| formula | symmetry | system | theory | remark | result |
|---|---|---|---|---|---|
| GaAl₂Sb₃ | P3m1, no. 156 | - | DFT-PBEsol | - | shear modulus (Hill average) 29.49 GPa; Young's modulus (Hill average) 74.65 GPa; elastic constant C11 97.58 GPa; elastic constant C12 33.60 GPa; elastic constant C13 28.06 GPa |
| CaNi₂InZn₂ | P3̄m1, no. 164 | - | HSE03 | - | volume 18 Å³/atom |
| RbYSe₂ | R3̄m, no. 166 | - | DD-PBE0 | - | computed band gap 3.1 eV |
| Ba2SrS3 | P-3m1 | - | DFT-PBEsol | - | mean electron effective mass 0.42 m_e |
| HfMo₅ | P4/mmm, no. 123 | - | PET-MAD-S 1.6 (machine-learned potential) | - | lowest optical phonon at the zone centre (negative if imaginary) 84.14 cm⁻¹ |
| Ba₂Sr₃Pd | Immm, no. 71 | biaxially strained by -2.4% in the (001) plane | DFT (r2SCAN) | without LO-TO splitting | highest zone-center phonon frequency 152 cm-1 |
| W₃VCN | Imm2, no. 44 | - | optB86b-vdW | - | density of states within about 0.2 eV of the Fermi level 0.408 states/eV per atom |
| La2RuAlO6 | R-3 | - | DFT (r2SCAN) | - | lattice constant a 5.554 Å; lattice constant c 13.12 Å; density 7.131 g/cm³; mean distance to the nearest neighbour 2.018 Å; mean distance from La to its 9 nearest neighbours 2.633 Å |
| YHf2N3 | I4/mmm | - | DFT-PBEsol | - | lowest optical phonon at the zone centre (negative if imaginary) 128.8 cm⁻¹ |
| Cs₅F₄Cl | C2/m, no. 12 | - | DFT-PBEsol | - | lowest optical phonon at the zone centre (negative if imaginary) 31.57 cm⁻¹; mean electronic relative permittivity 2.463; long-wavelength refractive index (mean over directions) 1.570 |
| WC-type NbN | P6̄m2, no. 187 | shear strain of +4.5% between the [112̄0] and [11̄00] directions | DFT (LDA) | - | density of states within about 0.2 eV of the Fermi level 0.112 states/eV per atom |
| AuSnBi | F-43m | - | PET-OMat-S (machine-learned potential) | - | formation energy -0.1 eV/atom |
| MgCoGa | I4mm, no. 107 | in the MgRuGa lattice | DFT (r2SCAN) | - | density of states within about 0.2 eV of the Fermi level 0.612 states/eV per atom; mean Fermi velocity 3.651 10⁵ m/s; spin polarisation near the Fermi level -38.29 %; largest spin moment on one atom 1.094 μB |
| Sc₂Y | I4/mmm, no. 139 | - | revTPSS | - | volume 26 Å³/atom |
| Au3AgZn4 | R-3m | - | DFT (r2SCAN) | - | formation energy -0.2 eV/atom |
| GaAl₄N₂P₃ | I4̄m2, no. 119 | biaxially strained by -1.6% in the (001) plane | HISS+SOC | - | computed band gap 0.8 eV |